compound, symmetry, system, method, remark, result
orthorhombic MoSi3C4, "Fmm2, No. 42", -, r²SCAN, -, unit-cell edge length c 8.941 Å; crystal density 4.203 g/cm^3; mean nearest-neighbour distance 1.918 Å; mean separation ⟨d⟩ between molybdenum and its 4 closest neighbors 2.062 Å
Ta3WSTe7, Cm, -, r2SCAN+rVV10, -, unit-cell edge length c 27.73 Å; crystal density 8.828 g/cm^3; mean nearest-neighbour distance 2.731 Å; mean separation ⟨d⟩ between sulfur and its 3 closest neighbors 2.500 Å
trigonal Sn2As2Se5, "P-3m1, No. 164", "Bi_Se (next to 3 As), 1 in 20", r2SCAN+rVV10, "doubtful: the cells may differ in a second way, such as a distortion that only some of them made, so their differences needn't come from the stated change", unit-cell edge length c 16.48 Å; ΔV_atom/V_atom 2.276 %
tetragonal SnIn6Ca, "P4/mmm, No. 123", "Cd_In (site 1 of 2), 1 in 24", r²SCAN, -, unit-cell edge length c 4.392 Å; mean dopant-site bond length (CN = 12) 3.321 Å; ΔV_atom/V_atom -0.424 %
rhombohedral YNa2KCl6, "R-3, No. 148", -, GGA-PBEsol, doubtful, unit-cell edge length c 18.76 Å
monoclinic ZrIn2F6, "C2/m, No. 12", -, GGA-PBEsol, doubtful, unit-cell edge length c 6.858 Å
β-As2Te3, -, "Ta_As, 1 in 14", r2SCAN+D3(BJ), doubtful, unit-cell edge length c 29.61 Å
1T-TaS2, "P-3m1, No. 164", "O_S, 5.56% O", r2SCAN+D3(BJ), "doubtful: the cells may differ in a second way, such as a distortion that only some of them made, so their differences needn't come from the stated change", unit-cell edge length c 5.967 Å; mean dopant-site bond length (CN = 3) 2.096 Å; ΔV_atom/V_atom -0.400 %
NiAs-type MgTe, -, "Be_Mg, 25% Be", HSE, -, unit-cell edge length c 6.668 Å; mean dopant-site bond length (CN = 6) 2.844 Å; ΔV_atom/V_atom -4.197 %
rhombohedral SnPbS2, "R-3m, No. 166", "Cu_Sn, 25% Cu", r²SCAN, doubtful: two programs disagree under PBEsol, unit-cell edge length c 41.60 Å
chalcopyrite AlAgSe2, -, "Ge_Se, 1 in 16", HSE, -, unit-cell edge length c 11.02 Å; mean dopant-site bond length (CN = 4) 2.506 Å; ΔV_atom/V_atom -0.247 %
tetragonal Nb5Te4, "I4/m, No. 87", "As_Nb (7-fold site), 1 in 15", r²SCAN, "doubtful: the cells may differ in a second way, such as a distortion that only some of them made, so their differences needn't come from the stated change", unit-cell edge length c 4.241 Å; mean dopant-site bond length (CN = 7) 2.806 Å; ΔV_atom/V_atom 9.738 %